Within DFT-HSE06, a neutral Zn-on-Sn antisite in PtCuZn3Sn2 in P63/mmc (42-atom cell, from the pure elements) (remark: doubtful: it includes the strain energy of another functional's geometry) is found to have a formation energy E_f of -0.2 eV.
Within MACE-MPA-0 (machine-learned potential), a neutral Ni-on-Cu antisite in Ti2Ni3Cu3 in R32 (32-atom cell, from the pure elements) is found to have a formation energy E_f of -0.4 eV.
Within DFT-r2SCAN, a neutral La_Sc center in La₂Sc₂Ge₂N in I4/mmm, no. 139 (35-atom host supercell, chemical potentials taken from the elemental phases) is found to have a formation energy E_f of 1.8 eV.
Within DFT-r2SCAN, a neutral Ga_Al center (site 2 of 4) in Ga₃Al₅As₈ in Pmm2, no. 25 (64-atom host supercell, chemical potentials taken from the elemental phases) is found to have a formation energy E_f of 0.4 eV.
Within MACE-MPA-0 (machine-learned potential), a neutral Ba_La center in BaLa₂RuO₆ in R3̄, no. 148 (40-atom host supercell, chemical potentials taken from the elemental phases) is found to have a formation energy E_f of 1.9 eV.
Within DFT-HSE06, a neutral V_S center (next to 5 Cd and 1 Sn) in Cd₃SnS₄ in P4/mmm, no. 123 (32-atom host supercell, chemical potentials taken from the elemental phases) (remark: doubtful: it includes the strain energy of another functional's geometry) is found to have a formation energy E_f of 2.6 eV.
Within DFT-PBEsol, a neutral V_Cs center in CsTlO₂ in R3̄m, no. 166 (28-atom host supercell, chemical potentials taken from the elemental phases) is found to have a formation energy E_f of 2.6 eV.
Within PET-OMAD-S (machine-learned potential), a neutral Pt-on-Bi antisite (site 2 of 2) in PtPd12Bi3 in P4/mmm (32-atom cell, from the pure elements) is found to have a formation energy E_f of 0.9 eV.
Within PET-OMAD-S (machine-learned potential), a neutral V_Al center in Al₂AsSb in R3̄m, no. 166 (28-atom host supercell, chemical potentials taken from the elemental phases) is found to have a formation energy E_f of 0.5 eV.
Within PET-OMat-S (machine-learned potential), a neutral Ag_In center in CaAuAgIn in F4̄3m, no. 216 (32-atom host supercell, chemical potentials taken from the elemental phases) is found to have a formation energy E_f of 0.4 eV.
A neutral K interstitial in K2SrSnBr6 in R3 (30-atom cell, from the pure elements) was studied in DFT-PBEsol, where its formation energy E_f equals 0.1 eV.
A neutral Co_Ru center (next to 4 Al, 1 Co, 4 Nb and 5 Ru) in NbRuCoAl in P4mm, no. 99 (48-atom host supercell, chemical potentials taken from the elemental phases) was studied in MACE-MPA-0 (machine-learned potential) (remark: not the ground state), where its formation energy E_f equals 0.5 eV.
A neutral Co vacancy in RuCo2Cu in P4/mmm (32-atom cell, from the pure elements) was studied in DFT-r2SCAN, where its formation energy E_f equals 1.9 eV.
A neutral V_Pt center (4-fold site) in LaPt₆Ge₃Si in P6̄m2, no. 187 (33-atom host supercell, chemical potentials taken from the elemental phases) was studied in DFT-HSE06 (remark: doubtful: it includes the strain energy of another functional's geometry), where its formation energy E_f equals 1.5 eV.
Within DFT-r2SCAN, a neutral K-on-Cs antisite in CsKPdH2 in I4mm (25-atom cell, from the pure elements) is found to have a formation energy E_f of -0.1 eV.
Within MACE-MPA-0 (machine-learned potential), a neutral O vacancy (site 2 of 4) in Ti3SiO8 in P2/m (48-atom cell, from the pure elements) is found to have a formation energy E_f of 3.8 eV.
Within DFT-PBEsol, a neutral Ti_Sr center (site 2 of 4) in Ba₃Sr₅Ti₈O₂₄ in P4/mmm, no. 123 (40-atom host supercell, chemical potentials taken from the elemental phases) (remark: doubtful: the cell's symmetry or starting geometry may have kept it from a lower structure) is found to have a formation energy E_f of 4.7 eV.
A neutral V_Te center (site 3 of 3) in Sn₄SeTe₃ in P2/c, no. 13 (32-atom host supercell, chemical potentials taken from the elemental phases) was studied in DFT (LDA) (remark: doubtful: it includes the strain energy of another functional's geometry), where its formation energy E_f equals 2.1 eV.
A neutral Ba interstitial in BaCu3S3 in R-3 (28-atom cell, from the pure elements) was studied in DFT-r2SCAN, where its formation energy E_f equals -3.4 eV.
A neutral V_Ge center (site 4 of 6) in Ge₃Si in R3m, no. 160 (Ge-rich environment, 72 atoms per supercell) was studied in MACE-MPA-0 (machine-learned potential), where its formation energy E_f equals 1.8 eV.
Within PET-OMat-S (machine-learned potential), a neutral V_Pd center (site 2 of 4) in Cr₂Pd₉Sb in P4/mmm, no. 123 (24-atom host supercell, chemical potentials taken from the elemental phases) is found to have a formation energy E_f of 1.6 eV.
A neutral Ga interstitial in In9GaSn2 in P4/mmm (24-atom cell, from the pure elements) was studied in DFT-r2SCAN (remark: doubtful: it includes the strain energy of another functional's geometry), where its formation energy E_f equals 0.4 eV.
A neutral V_Np center in NpSbTe in P4/nmm, no. 129 (24-atom host supercell, chemical potentials taken from the elemental phases) was studied in DFT-PBEsol (remark: doubtful), where its formation energy E_f equals 1.7 eV.
A neutral V_P center (site 1 of 3) in Ga₈P₃As₅ in Cm, no. 8 (32-atom host supercell, chemical potentials taken from the elemental phases) was studied in DFT-HSE06 (remark: doubtful: it includes the strain energy of another functional's geometry), where its formation energy E_f equals 3.5 eV.
A neutral V_Pd center in ZrPdTe₄ in P3̄m1, no. 164 (24-atom host supercell, chemical potentials taken from the elemental phases) was studied in r2SCAN+rVV10, where its formation energy E_f equals 2.4 eV.
Within DFT-HSE06, a neutral Au_Ca center in CaAuAl in P31m, no. 157 (27-atom host supercell, chemical potentials taken from the elemental phases) (remark: doubtful: it includes the strain energy of another functional's geometry) is found to have a formation energy E_f of 1.3 eV.
A neutral S vacancy in Cu3TeS3F in R3m (32-atom cell, from the pure elements) was studied in DFT-HSE06 (remark: doubtful: it includes the strain energy of another functional's geometry), where its formation energy E_f equals 1.5 eV.
Within PET-OMAD-S (machine-learned potential), a neutral Zr_Mg center in Mg₃Hf₃Zr in P6₃/m, no. 176 (28-atom host supercell, chemical potentials taken from the elemental phases) is found to have a formation energy E_f of 0.0 eV.
A neutral Zn_Pt center in Pt₂CuZn in I4/mmm, no. 139 (32-atom host supercell, chemical potentials taken from the elemental phases) was studied in DFT-r2SCAN, where its formation energy E_f equals -0.1 eV.
Within DFT-r2SCAN, a neutral Cd_Pd center in L10 PdCd (Pd-rich environment, 32 atoms per supercell) is found to have a formation energy E_f of 2.1 eV.
Within DFT-HSE06, a neutral Rhᵢ center in La₆RuIr₂Rh in R3, no. 146 (30-atom host supercell, chemical potentials taken from the elemental phases) (remark: doubtful: it includes the strain energy of another functional's geometry) is found to have a formation energy E_f of -1.1 eV.
A neutral V_As center (site 3 of 5) in GaAl₆P₂As₅ in R3m, no. 160 (42-atom host supercell, chemical potentials taken from the elemental phases) was studied in DFT-r2SCAN, where its formation energy E_f equals 4.4 eV.